First-principles data

Crystal & System & Functional & Remark & Vertical ionization energy [eV] & Adiabatic ionization energy [eV] & Vertical electron affinity [eV] & Adiabatic electron affinity [eV] & Anion vertical detachment energy [eV] \\
\hline
gaseous Se(NH2) & name: amidoselenium & CCSD(T)//ωB97X-D3(BJ) & not checked against measurements & 8.54 & 8.48 & 0.89 & 1.41 & 1.64 \\